Calculated properties

formula  system  theory  ⁶⁹Ga quadrupolar coupling constant CQ [MHz]  Voronoi spin population of the atom [electrons]
monoclinic gallium oxide  Re dopant on a Ga site, charge +2, spin 1, on the Ga site with 6 O at a mean 2.00 Å, about C1 symmetry, nucleus: Ga with 4 O at 1.81 to 1.90 Å, 3.42 Å from the atom with the most spin  r2SCAN on HSE06 geometries  29.9  0.006